Simulation summary

When (2,4-dimethylpentadienyl)(ethylcyclopentadienyl)ruthenium adsorbed on a full inhibitor layer of trimethoxy(propyl)silane (bound by Si(nPr)(OMe)3 + H* → SiC5H13O2* + CH4O; 2.8 per nm²) on amorphous SiO2 with 4.1 OH per nm² (1.45 nm² cell) is calculated with optB88-vdW//r2SCAN+rVV10 (remark: not checked against measurements; one patch of a glass that a learned potential made; the slab has a lower form), the molecular adsorption energy (negative if bound) is -0.88 eV.

We ran optB88-vdW//r2SCAN+rVV10 on bis(ethylcyclopentadienyl)ruthenium adsorbed on Cl-covered m-HfO2(-111) (terminal: 2.3 nm⁻², bridging: 6.9 nm⁻²) (1.31 nm² surface unit cell) (remark: not checked against measurements; includes the strain of a crowded layer) and found that its molecular adsorption energy (negative if bound) is -0.88 eV.

We ran r2SCAN+rVV10 on MoCl5 adsorbed on a full inhibitor layer of acetic acid (bound by AcOH + NH2* → C2H3O2* + NH3; 4.3 per nm²) on amorphous Si3N4 surface with 4.3 NH2 nm⁻² and 4.3 NH nm⁻² (1.16 nm² surface unit cell) (remark: not checked against measurements; one patch of a glass that a learned potential made; the slab has a lower form) and found that its molecular adsorption energy (negative if bound) is -0.86 eV.

When H2 adsorbed on a full inhibitor layer of bis(dimethylamino)dimethylsilane (bound by SiMe2(NMe2)2 → SiC4H12N* + C2H6N*; 1.1 per nm²) on bare TiN(100) (1.78 nm² cell) is calculated with optB88-vdW//r2SCAN+rVV10 (remark: r2SCAN+rVV10 missed its lab check on layers' densities and losses), the molecular adsorption energy (negative if bound) is -0.02 eV.

We ran rev-vdW-DF2//r2SCAN+rVV10 on bis(cyclopentadienyl)ruthenium adsorbed on Mo (110), bare (1.12 nm² surface unit cell) (remark: this method missed its lab check on desorption; crowded by its periodic images; the adsorbed molecule has a nearly broken bond) and found that its molecular adsorption energy (negative if bound) is -3.60 eV.

We ran r2SCAN+rVV10 on tetrakis(dimethylamido)hafnium adsorbed on a full inhibitor layer of (dimethylamino)trimethylsilane (bound by SiMe3(NMe2) + H* → SiC3H9* + C2H7N; 2.7 per nm²) on OH-terminated amorphous Al2O3 (7.2 OH nm⁻²) (1.11 nm² surface unit cell) (remark: not checked against measurements; one patch of a glass that a learned potential made; the slab has a lower form) and found that its molecular adsorption energy (negative if bound) is -0.80 eV.

We ran optB88-vdW//r2SCAN+rVV10 on bis(cyclopentadienyl)dimethylhafnium adsorbed on a full inhibitor layer of butanal (bound by butanal → C4H7O* + ½ H2; 4.0 per nm²), less one molecule per cell, on W (110), bare (1.48 nm² surface unit cell) (remark: not checked against measurements) and found that its molecular adsorption energy (negative if bound) is -1.05 eV.

When tricarbonyl(trimethylenemethane)ruthenium adsorbed on a full inhibitor layer of ethanol (bound by EtOH + OH* → C2H5O* + H2O; 5.6 per nm²), less one molecule per cell, on Cu2O(100) with a bridging OH density of 5.6 nm⁻², as a model of the native oxide on Cu (1.43 nm² surface unit cell) is calculated with HSE06-D3(BJ)//r2SCAN+rVV10 (remark: not checked against measurements), the molecular adsorption energy (negative if bound) is -0.68 eV.